Simulation summary

According to PET-OMat-S (machine-learned potential), MgHfIrAl in F-43m has a lowest Γ-point phonon frequency excluding acoustic modes (imaginary reported as negative) of 130.8 cm⁻¹.
At the DFT (r2SCAN) level, Na2TiTeO6 in R3 (-2.4% biaxial strain in the (0001) plane, other dimensions held) shows a lowest Γ-point phonon frequency excluding acoustic modes (imaginary reported as negative) of 168.9 cm⁻¹.
According to SevenNet-l3i5 (machine-learned potential), ordered Hf₀.₅Zr₀.₅O₂ in Pc has an atomic volume of 11.6 Å^3/atom.
According to DFT (r2SCAN), In₃GaN₃Sb in R3m has an E_form of 0.02 eV atom⁻¹.
According to DFT (r2SCAN), GeSiC in P3m1 (at 12 GPa) (remark: without LO-TO splitting) has an ω_max(Γ) of 788 cm⁻¹.
According to r2SCAN+D3(BJ)-ATM, Rb₂SeCl₄IBr in I4mm (under biaxial strain of +2.4% in the (110) plane) has a direction-averaged optical dielectric constant of 3.688 and a mean long-wavelength refractive index of 1.920.
At the DFT (PBEsol) level, In3GaB2As6 in P3m1 shows a bulk modulus K of 69 GPa.
At the DFT (r2SCAN) level, LaYAgZn in P4mm shows an atomic volume of 25.0 Å^3/atom.
According to PET-MAD-S 1.6 (machine-learned potential), Ga₃AlBP₅ in R3m has a stiffness matrix element C44 of 52.95 GPa, a Poisson's ratio ν_H in the Hill approximation of 0.236, a theoretical Vickers hardness (H_v, empirical model) of 8.746 GPa, a speed of sound (longitudinal, polycrystalline) of 6.825 km/s, a transverse acoustic velocity v_T in polycrystalline form of 4.011 km/s and an elastic Debye temperature θ_D of 500.2 K.
According to HSE06+D3(BJ), Au₂Bi₂O₂SSe in P4mm (cell parameters taken from Ag₂Bi₂O₂SSe) has a theoretical energy band gap of 0.69 eV.
According to LDA+SOC, VPt in Pm-3m (on the lattice of VRu) (remark: doubtful) has a DOS near E_F (about ±0.2 eV) of 2.005 states/eV per atom.
According to r2SCAN-L, LiAu2Si in Fm-3m has an E_form of -0.18 eV atom⁻¹.
At the hybrid DFT (HSE06) level, TaCuGaAl in Pmmm shows a lowest Γ-point phonon frequency excluding acoustic modes (imaginary reported as negative) of 125.6 cm⁻¹.
At the hybrid DFT (HSE06) level, Ta₃C₂ in P-3m1 shows a DOS near E_F (about ±0.2 eV) of 0.399 states/eV per atom.
At the DFT (PBEsol) level, PtPdIn in C2/m (+3.6% [010]/[001] shear strain) shows a DOS near E_F (about ±0.2 eV) of 0.334 states/eV per atom, an energy difference ΔE with respect to the unstrained lattice of 4.412 meV per atom and a shearing stress (τ) of 2.441 GPa.
According to BEEF-vdW, CaLaInSn in F-43m has an E_form of -0.56 eV atom⁻¹.